Calculations on N on O's site next to Sn on Hf's site in monoclinic HfO2 (P21/c) (charge +2, spin 1/2, on the O site with 3 Hf at a mean 2.08 Å, about C1 symmetry, nucleus: Hf with 7 O at 2.03 to 2.25 Å, 3.08 Å from the atom with the most spin) with r2SCAN on HSE06 geometries yield a net spin on the atom (in its Voronoi cell) of 0.011 electrons.